BLYP run on cubic K₂NaGaH₆ in Fm3̄m (remark: doubtful: it includes the strain energy of another functional's geometry) finished: energy of mixing from K3GaH6 and Na3GaH6 in the Fm-3m structure = -63.17 meV/atom
HSE12s run on cubic KNa₂GaH₆ in Fm3̄m (remark: doubtful: the cell and its end members may not have kept one structure) finished: energy of mixing from K3GaH6 and Na3GaH6 in the Fm-3m structure = 114.0 meV/atom